r2SCAN gives RhCo2Ti5Zr2 in No. 127 a volume-normalised absorption cross-section of a small spherical particle in water over 400–700 nm of 12 μm²/μm³ and a volume-normalised absorption cross-section of a small spherical particle in water over 700–1350 nm of 4.1 μm²/μm³.
r2SCAN gives Ga2PdRh in No. 12 a volume-normalised absorption cross-section of a small spherical particle in water over 400–700 nm of 18 μm²/μm³ and a volume-normalised absorption cross-section of a small spherical particle in water over 700–1350 nm of 6.4 μm²/μm³.
r2SCAN gives InAu4Ba2Si3 in No. 115 a volume-normalised absorption cross-section of a small spherical particle in water over 400–700 nm of 21 μm²/μm³ and a volume-normalised absorption cross-section of a small spherical particle in water over 700–1350 nm of 7.2 μm²/μm³.
r2SCAN gives MoMnIrSi in F-43m a volume-normalised absorption cross-section of a small spherical particle in water over 400–700 nm of 7.6 μm²/μm³ and a volume-normalised absorption cross-section of a small spherical particle in water over 700–1350 nm of 2.1 μm²/μm³.
r2SCAN predicts that Sn2Pt5Rh in No. 55 has a volume-normalised absorption cross-section of a small spherical particle in water over 400–700 nm of 9.7 μm²/μm³ and a volume-normalised absorption cross-section of a small spherical particle in water over 700–1350 nm of 2.0 μm²/μm³.
r2SCAN predicts that Au4ScLa in No. 123 has a volume-normalised absorption cross-section of a small spherical particle in water over 400–700 nm of 20 μm²/μm³ and a volume-normalised absorption cross-section of a small spherical particle in water over 700–1350 nm of 5.8 μm²/μm³.
r²SCAN+U predicts that Cu3YO4 in No. 223 has a volume-normalised absorption cross-section of a small spherical particle in water over 400–700 nm of 3.2 μm²/μm³ and a volume-normalised absorption cross-section of a small spherical particle in water over 700–1350 nm of 16 μm²/μm³.
r2SCAN predicts that HgRu2Y3 in No. 123 has a volume-normalised absorption cross-section of a small spherical particle in water over 400–700 nm of 19 μm²/μm³ and a volume-normalised absorption cross-section of a small spherical particle in water over 700–1350 nm of 6.9 μm²/μm³.
r2SCAN gives NbSi in Pnma a volume-normalised absorption cross-section of a small spherical particle in water over 400–700 nm of 15 μm²/μm³ and a volume-normalised absorption cross-section of a small spherical particle in water over 700–1350 nm of 5.1 μm²/μm³.
r2SCAN gives Ir3TaLa2 in No. 166 a volume-normalised absorption cross-section of a small spherical particle in water over 400–700 nm of 11 μm²/μm³ and a volume-normalised absorption cross-section of a small spherical particle in water over 700–1350 nm of 5.4 μm²/μm³.
r2SCAN predicts that Cu2Si2AsP3 in No. 5 has a volume-normalised absorption cross-section of a small spherical particle in water over 400–700 nm of 12 μm²/μm³ and a volume-normalised absorption cross-section of a small spherical particle in water over 700–1350 nm of 15 μm²/μm³.
r2SCAN gives SnIn5Sr2 in No. 107 a volume-normalised absorption cross-section of a small spherical particle in water over 400–700 nm of 13 μm²/μm³ and a volume-normalised absorption cross-section of a small spherical particle in water over 700–1350 nm of 4.3 μm²/μm³.
r2SCAN gives Hf2ZnIn in P4/mmm a volume-normalised absorption cross-section of a small spherical particle in water over 400–700 nm of 17 μm²/μm³ and a volume-normalised absorption cross-section of a small spherical particle in water over 700–1350 nm of 7.0 μm²/μm³.
r2SCAN predicts that La3Co2In3 in C2/m has a volume-normalised absorption cross-section of a small spherical particle in water over 400–700 nm of 15 μm²/μm³ and a volume-normalised absorption cross-section of a small spherical particle in water over 700–1350 nm of 5.5 μm²/μm³.
r2SCAN gives Al3Pt4Sr2Ge in No. 115 a volume-normalised absorption cross-section of a small spherical particle in water over 400–700 nm of 28 μm²/μm³ and a volume-normalised absorption cross-section of a small spherical particle in water over 700–1350 nm of 5.0 μm²/μm³.
r2SCAN gives InIr5Y2Si2 in No. 127 a volume-normalised absorption cross-section of a small spherical particle in water over 400–700 nm of 18 μm²/μm³ and a volume-normalised absorption cross-section of a small spherical particle in water over 700–1350 nm of 3.7 μm²/μm³.